Calculated properties

Crystal; Space group; Case; Method; Remark; Result
gaseous GeH3(SMe); -; name: (methanethiolato)germane; binary-encounter-Bethe (BEB) theory on G0W0 levels//ωB97X-D3(BJ); not checked against measurements; "Maxwellian-averaged ionization rate coefficient at an electron temperature of 2 eV 4.3e-16 m³/s; Maxwellian-averaged ionization rate coefficient at an electron temperature of 3 eV 3.2e-15 m³/s; Maxwellian-averaged ionization rate coefficient at an electron temperature of 5 eV 2e-14 m³/s; Maxwellian-averaged ionization rate coefficient at an electron temperature of 10 eV 9.5e-14 m³/s"
aqueous oxidation of the Ge-Si bond of GeH2-Si on an edge of a ten-atom cage cut from silicon and capped with H, as on a (100) face, with Si elsewhere (a cluster model of SiGe) by H2O2; -; 3 extra explicit H2O, [etchant] = 1 M, multistep oxidation pathway; PBE0-D3(BJ)/SMD//B3LYP-D4; "this method missed its lab check; ωB97M-V's barriers for Ge and SiGe are far above those from measured etch rates"; "Gibbs free energy of activation ΔG‡ at 25 °C for the greatest climb from the reactants or any previously reached minimum 119.3 kJ mol⁻¹; log10 of the Eyring rate constant per bond (s⁻¹) at 25 °C and 1 M etchant -8.1"
alpha-quartz SiO2; P3221; Al on Si's site next to S on O's site, in its lowest form at each charge; r2SCAN meta-GGA; not checked against measurements; "(+/0) donor level above the valence band 0.81 eV; pressure coefficient of ε(+1/0) − E_V 119 meV/GPa; d(E_C − E_T)/dp, +1/0 level -26 meV/GPa"
individual Rh adatom on a one-atom-thick Co overlayer lattice-matched to its Rh(111) substrate; -; -; transition-state theory on PBEsol; "not checked against measurements; a lower site may have been missed; it's partly embedded in the top layer; the added element's arrangement is assumed; the prefactor is assumed, and may be tenfold off"; "rate per path of the adatom exchange mechanism with a surface-layer atom at 25 °C 140 s⁻¹; rate per path of the adatom exchange mechanism with a surface-layer atom at 100 °C 17000 s⁻¹; rate per path of the adatom exchange mechanism with a surface-layer atom at 250 °C 4.2e+06 s⁻¹; rate per path of the adatom exchange mechanism with a surface-layer atom at 400 °C 8.9e+07 s⁻¹"